[r²SCAN] Si in #227, molybdenum interstitial at the extrinsic Frank partial, Burgers vector 1/3⟨111⟩, line along ⟨110⟩, fault plane (111), core structure: 5/7 ring, with every atom fourfold, one defect per 15.4 Å of line (remark: this method missed its lab check): binding energy to the dislocation (positive if they attract, Fermi level 0.16 eV above the valence band) = 0.76 eV, binding energy to the dislocation (positive if they attract, Fermi level 0.42 eV above the valence band) = 0.76 eV